Q: What does r2SCAN+rVV10 give for Rh2 cluster on H-terminated Si(111) (one H per top Si atom) (most stable isomer identified, with any surface reaction) (remark: an atom lies within the surface; the lowest form lies wholly beneath the top layer; it reacts with the surface, and a lower structure may well be missing)?
A: The shortest adsorbate–Si(surface) distance is 2.35 Å.

Q: What does r2SCAN ΔSCF on r2SCAN+rVV10 geometries give for a C atom (in C3H7O; bonded to 3 H and C; C-C 1.52 Å) of reacted iPrOH (split into C3H7O (on Si) and H (on N)) on bare (0001) β-Si$_3$N$_4$ (areal coverage of 0.67 per square nanometer) (remark: not checked against measurements; the surface is metastable, as it has a lower form; other products may be lower)?
A: The carbon 1s binding-energy shift relative to gas-phase (CH3)2CHOH C bonded to 3 H and C, averaged over 2 such atoms is -0.57 eV, the initial-state part of the C 1s shift (relative to C bonded to 3 H and C in gaseous iPrOH, a mean over 2 such atoms) is 0.38 eV and the final-state (screening) part of the C 1s shift (relative to C bonded to 3 H and C in gaseous iPrOH, a mean over 2 such atoms) is -0.95 eV.

Q: What does PBEsol on HSE06 geometries give for the $\mathrm{Cu_{Ge}}$ defect in argutite (GeO$_2$) (charge +1, S = 2, approximately C2v symmetry) (remark: not a gapped ground state in this method)?
A: The N↑ − N↓ summed over all Cu atoms is 0.99 electrons, the N↑ − N↓ summed over all Ge atoms is -0.03 electrons and the N↑ − N↓ summed over all O atoms is 3.04 electrons.

Q: What does r2SCAN give for a Zn atom (neighbours O at 1.90, 1.95 and 2.02 Å; H at 1.66 Å; nearest metal Zn at 2.81 Å; 1.66 Å from the defect) at an O vacancy holding one H (charge +1; as H on metal; the missing O was bonded to 4 Zn; nearest metals Zn at 1.7 Å, Zn at 2.0 Å, Zn at 2.2 Å, Zn at 2.7 Å and Zn at 3.2 Å) in amorphous Ga-Zn-O with Ga:Zn = 1:2 (remark: not checked against measurements; a learned potential made the glass; without the cell's charged background, about 0.2 eV higher per unit of positive charge; with the core hole its sign may differ)?
A: The initial-state Zn 1s binding energy relative to the average for zinc in the defect-free film is 0.74 eV and the ΔE$_B$(Zn 1s, initial state) with respect to the same site in the defect-free cell is 0.71 eV.

Task: estimate the r2SCAN result for a Ga atom (bonded to 4 O; 3.70 Å from the defect) at an O vacancy (charge 0; the missing O was bonded to 3 Zn; nearest metals Zn at 1.6 Å, Zn at 1.7 Å, Zn at 2.1 Å, Zn at 3.0 Å and Zn at 3.0 Å) in amorphous In-Ga-Zn-O (In:Ga:Zn = 1:1:4) (remark: such values missed their lab check; a learned potential made the glass).
Answer: ⁷¹Ga quadrupolar coupling constant C_Q -14.3 MHz and η$_Q$ 0.26

Task: estimate the HSE06 result for a nearest-neighbor $\mathrm{Be_{Ga}}$–$\mathrm{P_{N}}$ pair in gallium nitride (GaN) (charge-state-specific ground-state geometry) (remark: not checked against measurements).
Answer: Ω$_{rel}$ for q = +1 with E$_F$ at the valence-band maximum 7.2 Å^3, relaxation volume for q = +1, E$_F$ at the CBM 13.3 Å^3, ∂E^f/∂ε$_{biax}$, (001) plane, tensile ε > 0, q = +1, E$_F$ = VBM -90 meV/%, rate of change of the formation energy with uniaxial-stress tensile strain along [100], q = +1, Fermi energy at the valence band edge, lowest value over orientations -140 meV/% and strain coefficient of the formation energy (tension positive) for uniaxial loading along [100] with free lateral relaxation, most positive over orientations, charge +1, Fermi level at E$_V$ 88 meV/%

Q: What does r2SCAN+rVV10 give for the band of the antisymmetric deformation of CH3 bonded to two Zn (2 modes per cell) at the reacting site after the step AlMe2* → AlMe* + Me* (earlier: AlMe3 monomer dissociates at its bond to Me) on bare amorphous InGaZnO4 (1.2 nm² cell) (remark: such values missed their lab check in r2SCAN+rVV10; one small patch, and a learned potential made the glass; the product may have lower forms)?
A: The minimum harmonic wavenumber among the band's modes is 1431 cm^-1 and the harmonic wavenumber of the highest mode in the band is 1444 cm^-1.

Task: estimate the r2SCAN result for an O atom (neighbours Zn at 1.92 Å (which has 3 O), Zn at 1.98 Å (4 O), In at 2.11 Å (5 O), In at 2.57 Å (5 O); 2.47 Å from the defect) at interstitial H (charge -1; as H on metal; nearest metals In at 1.7 Å, Zn at 1.8 Å, In at 2.1 Å, In at 3.3 Å and In at 3.4 Å) in amorphous In-Zn-O with In:Zn = 2:1 (remark: not checked against measurements; a learned potential made the glass; usually not the lowest form at this charge; without the cell's charged background, about 0.2 eV higher per unit of positive charge; with the core hole its sign may differ).
Answer: initial-state O 1s binding energy relative to the average for oxygen in the defect-free film -0.14 eV and ΔE$_B$(O 1s, initial state) with respect to the same site in the defect-free cell -0.66 eV

Q: What does optB86b-vdW on r2SCAN geometries give for vacancy-assisted Pd migration in molybdenum carbide (MoC) (space group P$\bar{6}$m2) (substitutional on the Mo site, paired with V_Mo) (remark: not checked against measurements; activation energies built on it missed their lab check)?
A: The migration barrier within the (001) plane is 3.29 eV, the upper bound on the barrier to 3D long-range migration, E$_m$ is 3.56 eV and the peak energy of the highest impurity–vacancy exchange step, measured from the most strongly bound impurity–vacancy pair is 2.98 eV.

Task: estimate the r2SCAN+rVV10 on rev-vdW-DF2 geometries result for an ordered monolayer of the carboxylic acid C12H24O3 (R-COOH → RCOO* + ½ H2, R = 11-hydroxyundecyl) on (111) face of bare aluminum (coverage 4.15 molecules nm⁻², 2 per surface cell) (remark: this kind of calculation missed its lab check; such changes were mostly too negative; a thicker slab binds a little more weakly).
Answer: work function shift relative to the uncoated surface -2.42 eV

Task: estimate the harmonic transition-state theory on r2SCAN+rVV10//rev-vdW-DF2 result for CH$_3$CH$_2$OH(a) → CH$_2$CH$_2$OH(a) + H(a) on the Ru(0001) surface with a preadsorbed fluorine density of 11.8 atoms/nm² (in-plane cell area 1.02 nm²) (remark: the same calculation in rev-vdW-DF2 missed its lab check on clean surfaces' barriers; the barrier may be too high, as the path starts above the reactants' lowest state).
Answer: log10 of the forward rate constant in s⁻¹ at 200 °C -3.7, log10 of the forward rate constant in s⁻¹ at 300 °C -1.1, log10 of the forward rate constant in s⁻¹ at 400 °C 0.8 and base-10 logarithm of the per-site reverse rate constant in s⁻¹ at 300 °C and unit coverages 12.0

Q: What does rev-vdW-DF2 give for the reaction cyclo[C(CH3)(SiCl3)CHCHCHCH]* → cyclo[C(CH3)(SiCl2)CHCHCHCH]* + Cl* on Si-terminated ZrSi2(021) (axes c < a < b) (remark: this method missed its lab check)?
A: The E$_{TS}$ − E$_{IS}$, with the adsorbed reactant as initial state is 1.09 eV and the apparent activation barrier, referenced to the gas-phase reactant is -0.03 eV.

Task: estimate the rev-vdW-DF2 result for atomic H adsorbed on Si-terminated tetragonal MoSi2(112) precovered with 2.4 (CH3)3CN per nm² (1.65 nm² cell) (remark: this method missed its lab check on clean surfaces; the clean surface's cell may differ in width).
Answer: coverage-induced change in adsorption energy from the clean surface (positive if weaker) -0.09 eV

Task: estimate the RPBE on rescaled r2SCAN geometries result for the $\mathrm{O_{i}}$ defect in nickel silicide (NiSi) (space group Pnma) (another low-energy site, O with 2 Si and 1 Ni neighbors, 1.32 Å from the nearest ideal Si lattice position) (remark: not checked against measurements).
Answer: energy above the r2SCAN ground-state configuration (O coordinated by 1 Si and 3 Ni, ZPE not included) 0.04 eV

Task: estimate the DD-r2SCAN result for S on O's site next to Zn on Ga's site in β-Ga2O3 (space group C2/m) (in its lowest form at each charge) (remark: not checked against measurements).
Answer: lowest of the three principal elastic dipole components, charge +3, Fermi level pinned to the VBM (positive = lattice dilation) 12.7 eV, P$_2$ (principal elastic dipole components ordered P$_1$ ≤ P$_2$ ≤ P$_3$, positive = expansive), q = +3, E$_F$ = E$_{VBM}$ 21.9 eV and largest elastic dipole eigenvalue at charge +3, Fermi energy at the valence-band maximum (positive if the lattice expands) 42.0 eV

Task: estimate the ωB97X-D3(BJ) result for gaseous NbF4(OtBu)⁻ (doublet, anion of: (tert-butoxo)tetrafluoroniobium).
Answer: maximum Hirshfeld net spin (α − β) at any one fluorine centre 0.06 and Hirshfeld spin population of the tert-butoxy group 0.06

Task: estimate the DD-r2SCAN result for the $\mathrm{P_{Al}}$ defect in aluminum nitride (AlN) (net magnetization 1 μB (q = -1), 0 μB (q = -2)) (remark: one charge is never the lowest (negative U); such values missed their lab check).
Answer: Franck–Condon relaxation energy in charge state -1 after a vertical transition from charge state -2 0.94 eV, Huang–Rhys factor S for relaxation in charge state -1 from the geometry of charge state -2 16, effective vibrational energy ħΩ of the charge -1 state along the -1/-2 configuration coordinate 54 meV, Franck–Condon relaxation energy in charge state -2 after a vertical transition from charge state -1 1.02 eV, Huang–Rhys factor S for relaxation in charge state -2 from the geometry of charge state -1 17 and effective vibrational energy ħΩ of the charge -2 state along the -1/-2 configuration coordinate 54 meV

Q: What does optB88-vdW//rev-vdW-DF2 give for the reaction CH3CH(CH3)N* → CH3C(CH3)N* + H* on Al-terminated NiAl(100) (remark: not checked against measurements)?
A: The ΔE of reaction with adsorbates at infinite separation is -0.42 eV.

Q: What does r2SCAN give for a single Ir interstitial in amorphous SiOₓ, x = 1.5 (ε$_F$ = E$_g$/2, referenced to the VBM) (remark: not checked against measurements; the glass is a bond-switching model; no lower charge was tried)?
A: The lowest-energy charge state is 0.00 e.

Task: estimate the HSE06 on r2SCAN geometries result for a Ga atom (bonded to 4 O; 3.84 Å from the defect) at an O vacancy holding one H (charge +1; as H on metal; the missing O was bonded to 2 In and 1 Ga; nearest metals Ga at 1.9 Å, In at 2.3 Å, In at 2.3 Å, Zn at 3.0 Å and In at 3.7 Å) in amorphous In-Ga-Zn-O (In:Ga:Zn = 1:2:1) (remark: such values missed their lab check; a learned potential made the glass).
Answer: ⁷¹Ga quadrupolar coupling constant C_Q 12.0 MHz

Task: estimate the r2SCAN + Kubo-Greenwood on PBEsol geometries result for Pd randomly substituted for W in W (space group Im$\bar{3}$m) (12.0 defects per 100 lattice sites, static lattice, directionally averaged).
Answer: ρ$_{res}$ 67.7 μΩ cm and concentration-normalised residual resistivity of the defects 5.6 μΩ cm per % of sites

Task: estimate the HSE06-D3(BJ)//r2SCAN+rVV10 result for a neutral S atom on As's site in clean (2×2)-reconstructed GaAs(111)B surface (A = 1.66 nm² per surface cell) (remark: r2SCAN+rVV10 missed its lab check).
Answer: segregation energy E(threefold top-layer site) − E(atomic layer 5) -0.57 eV

Q: What does r2SCAN give for a Zn atom (bonded to 4 O; 2.49 Å from the defect) at interstitial H (charge -1; as a hydroxyl; nearest metals Ga at 2.4 Å, Zn at 2.5 Å, Ga at 2.7 Å, Zn at 2.8 Å and Ga at 2.9 Å) in amorphous Ga-Zn oxide (Ga:Zn = 2:1) (remark: such values missed their lab check; a learned potential made the glass; metals trap two of the electrons; includes a lasting rearrangement of the glass; the sign means little, as η is near 1)?
A: The nuclear quadrupole coupling constant C_Q of ⁶⁷Zn is -31.6 MHz and the η$_Q$ is 0.98.

Task: estimate the rev-vdW-DF2 result for an ordered monolayer of the thiol C6H6S (R-SH → RS* + ½ H2, R = phenyl) on adsorbate-free W$_2$N(001) (tetragonal, β-Mo$_2$N prototype) (coverage 3.64 molecules nm⁻², 2 per surface cell) (remark: a ring has leant over, and binds through its carbons).
Answer: avg. no. of bonds to substrate 5 per molecule, mean bond length between adsorbate C and surface W 2.38 Å and mean bond length between adsorbate S and surface W 2.61 Å